Cu₃W₄ [Fmm2, orthorhombic]
functional: PET-OMat-S (machine-learned potential)
bulk elastic modulus: 211 GPa

hexagonal diamond Sn
functional: rVV10
remark: doubtful
density of electronic states g(E) within roughly 0.2 eV on either side of the Fermi level: 0.084 states/eV per atom